First-principles data

CH3OH* → CH2OH* + H* on Cp-precovered Ru(10-15) (1.8 Cp/nm²), surface cell area 1.69 nm²
functional: harmonic transition-state theory on r2SCAN+rVV10//rev-vdW-DF2
remark: the same calculation in rev-vdW-DF2 missed its lab check on clean surfaces' barriers; the barrier may be too high, as the path starts above the reactants' lowest state; any barrier to entering the layer is left out
decadic logarithm of the reactive sticking coefficient at 300 °C in the absence of blocking by the layer: -0.7

reaction Ir(EtCp)(cod)* → Ir(cyclo[CCH2CH2CHCHCH2CH2CH])(EtCp)* + H* on Ir(211) precovered with 7.7 O per nm², 1.82 nm² cell, cod: 1,5-cyclooctadiene
functional: harmonic transition-state theory on r2SCAN+rVV10//rev-vdW-DF2
remark: the same calculation in rev-vdW-DF2 missed its lab check on clean surfaces' barriers; the barrier may be too high, as the path starts above the reactants' lowest state; any barrier to entering the layer is left out; may be too fast, as any rise to the separated fragments isn't counted
decadic logarithm of the reactive sticking coefficient at 300 °C in the absence of blocking by the layer: 0.0

H2* dissociation to 2 H* on Mo(110) pre-covered with 10.7 F atoms/nm², surface cell area 1.12 nm²
functional: harmonic transition-state theory on optB88-vdW//rev-vdW-DF2
remark: the same calculation in rev-vdW-DF2 missed its lab check on clean surfaces' barriers; the layer has a lower arrangement that the search missed; any barrier to entering the layer is left out
decadic logarithm of the reactive sticking coefficient at 300 °C in the absence of blocking by the layer: -2.5

AlH(CH3)2* → Al(CH3)2* + H* on Al/Ni-terminated NiAl(110) with 3.0 EtCp/nm² preadsorbed, surface cell area 1.64 nm²
functional: harmonic transition-state theory on RPBE//rev-vdW-DF2
remark: the layer rearranges into a higher form than its reference, and a lower one may exist; any barrier to entering the layer is left out
decadic logarithm of the reactive sticking coefficient at 300 °C in the absence of blocking by the layer: -3.6

reaction Ni(Me-amd)2* → Ni(CH3NC(CH3)NCH2)(Me-amd)* + H* on Ni/Si-terminated NiSi(111) precovered with 2.6 N(CH3)2 per nm², 1.54 nm² cell, Me-amd: N,N'-dimethylacetamidinate
functional: harmonic transition-state theory on rev-vdW-DF2
remark: this method missed its lab check on clean surfaces' barriers; the surface itself rearranges; the layer rearranges into a higher form than its reference, and a lower one may exist; only an estimate, as no saddle converged; may be too fast, as any rise to the separated fragments isn't counted
decadic logarithm of the reactive sticking coefficient at 300 °C in the absence of blocking by the layer: 0.0

reaction Rh(EtCp)(cod)* → Rh(cod)* + (EtCp)* on Rh(111) precovered with 1.3 (EtCp) per nm², 1.57 nm² cell, cod: 1,5-cyclooctadiene
functional: harmonic transition-state theory on rev-vdW-DF2
remark: this method missed its lab check on clean surfaces' barriers; the path may rise further; any barrier to entering the layer is left out; only an estimate, as no saddle converged; may be too fast, as any rise to the separated fragments isn't counted
decadic logarithm of the reactive sticking coefficient at 300 °C in the absence of blocking by the layer: -1.9